{"compound": "LuSc2InN", "space_group": "P4/mmm", "method": "BEEF-vdW", "formation energy from the elements [eV per atom]": -1.02}